Formula  Space group  Case  Method  Remark  Result
amorphous In-Ga-Zn-O (In:Ga:Zn = 3:2:1)  -  Ga atom (neighbours O at 1.84, 1.87, 1.87 and 1.92 Å; nearest metal In at 3.17 Å; 2.46 Å from the defect) at interstitial H (charge +1; as a hydroxyl; nearest metals Zn at 2.4 Å, Ga at 2.5 Å, Zn at 2.5 Å, In at 2.9 Å and In at 3.1 Å)  DFT (r2SCAN)  not checked against measurements; a learned potential made the glass; without the cell's charged background, about 0.2 eV higher per unit of positive charge; with the core hole its sign may differ  initial-state Ga 1s binding-energy shift (relative to its element's mean in the defect-free film) 0.13 eV; initial-state Ga 1s binding-energy shift (relative to the same atom without the defect) 0.67 eV
HI* → H* + I* on CO-precovered Ir(111) (7.8 CO/nm²)  -  simulation cell of 1.03 nm² in the surface plane  harmonic transition-state theory on rev-vdW-DF2  this method missed its lab check on clean surfaces' barriers; the layer rearranges into a higher form than its reference, and a lower one may exist; the saddle is mainly another motion than the bond's breaking  log10 of the backward rate constant in s⁻¹ (300 °C, per site at unit coverages) -0.9
amorphous SiO2 with 4.1 OH per nm²  -  band of the Si-O stretch of OH bonded to Si (mixed with the bend of OH bonded to Si; motion of the slab's own bonds; the higher in wavenumber of 2 such; one mode per cell) at the reacting site before the step O-H* + Hf(NEtMe)4 → O-Hf(NEtMe)3* + HNEtMe, 1.5 nm² cell  DFT-PBEsol  not checked against measurements; one small patch, and a learned potential made the glass; rough, from few k-points  infrared intensity (per cell, summed over both in-plane directions) 41 km/mol
chlorine-terminated Si(001) 2×1 surface  -  band of the symmetric Si-Cl stretch of Cl bonded to Si (mixed with the Si-Si stretch of Si bonded to three Cl and Si; motion of the slab's own bonds; one mode per cell) at the reacting site after the step SiCl2(g) + Cl* → SiCl3* (at a surface Si atom), lateral cell size 2.4 nm²  DFT-PBEsol  the product may have lower forms  mean length of the stretching bonds 2.042 Å
4H-silicon carbide  -  Ti_Si–Be_Si center, hk configuration on Si sites, total magnetic moment 2 μ_B for q = 0 and 1 μ_B for q = -1  hybrid DFT (HSE06)  the spin is unsure; the carrier changes its orbital on the way; such barriers missed their lab check, and real ones can be far lower  Marcus capture barrier (hole capture at charge -1) 0.00 eV
fluorine-terminated m-HfO2(001) with a bridging F density of 7.6 nm⁻²  -  C atom (bonded to 3 H and N; one of 4 alike) of intact adsorbed SiMe2(NMe2)2, 0.95 nm⁻² coverage  r2SCAN ΔSCF on r2SCAN+rVV10 geometries  not checked against measurements; one of several forms of this termination; the surface is metastable, as it has a lower form  core-level C 1s binding-energy shift (relative to C bonded to 3 H and N in gaseous SiMe2(NMe2)2) 0.27 eV; initial-state part of the C 1s shift (relative to C bonded to 3 H and N in gaseous SiMe2(NMe2)2) 1.18 eV; final-state (screening) part of the C 1s shift (relative to C bonded to 3 H and N in gaseous SiMe2(NMe2)2) -0.91 eV
F dopant on the O sublattice at the (21-30)-plane 180° domain wall in wurtzite ZnO  -  kinked IDB*, kink spacing 2½ cells, migrating by kink motion, charge state +1, one defect per 89 Å² of wall  LDA on r2SCAN+rVV10 geometries  not checked against measurements  barrier for the same area of wall without the defect 0.524 eV
initially bare Ge(100), with buckled dimers (p(2×2)), then modified (added F: 1.6 per nm²)  -  recoil ejection of F from the surface, kick along the outward normal to the F atom, which has 1 F-Ge bond to the surface and is outermost, 1.28 nm² cell at 0 K, one trajectory after a recoil of 5.173 eV  r2SCAN molecular dynamics  -  force pulling the F back (at 7.8 fs) 3.14 eV/Å; force pulling the F back (at 17.3 fs) 2.25 eV/Å; force pulling the F back (at 27.1 fs) 1.30 eV/Å; force pulling the F back (at 41.23 fs) 0.63 eV/Å; force pulling the F back (at 57.56 fs) 0.34 eV/Å
alpha-aluminum oxide  R-3c  H_i–F_O center, total magnetization (μB): 0 for q = +2, 1 for q = +1, metastable minimum for q = +2  DD-r2SCAN + one-dimensional multiphonon theory with HSE06 coupling  one charge is never the lowest (negative U); the pair isn't bound at some charges; one vibration describes it poorly; from an extrapolated curve; other routes probably dominate; such values missed their lab check badly, and real capture can be far faster  direct multiphonon capture cross-section at 300 K (electron capture at charge +2) 1.5e-14 cm²
NiAl  Pm-3m  in tension along [221], other stresses relaxed  DFT (r2SCAN)  past the first instability in r2SCAN  strain energy (at 10% tensile strain) 79.0 meV/atom; strain energy (at 12.5% tensile strain) 115.6 meV/atom; strain energy (at 15% tensile strain) 155.7 meV/atom; strain energy (at 17.5% tensile strain) 197.5 meV/atom; strain energy (at 20% tensile strain) 239.9 meV/atom; strain energy (at 22.5% tensile strain) 281.9 meV/atom
Al_Si substitutional defect at the coincidence-site interface of tetragonal-phase WSi2(110) and N-terminated TiN(111)  -  solute coverage 1 atom per 0.71 nm², 4:9 coincidence cell, 0.2° rotation, TiN strained 1.2% and 0.4%  DFT (r2SCAN)  not checked against measurements; an idealized interface, with no sites tried inside the TiN; may not be fully relaxed; the fracture surfaces are metastable  free-surface segregation energy from a substitutional site in bulk WSi2 (negative if bound) (solute on the TiN fracture surface) -0.63 eV
F on O's site in amorphous In-Ga-Zn oxide (In:Ga:Zn = 1:1:4)  -  at an O site originally bonded to Ga at 1.82 Å, Zn at 1.90 Å, Zn at 1.94 Å  HSE06 (relaxed in HSE06)  a learned potential made the glass; not checked against measurements; one site in one model; one of its charges may have a lower form  transition level below conduction band (+1/-1) -0.44 eV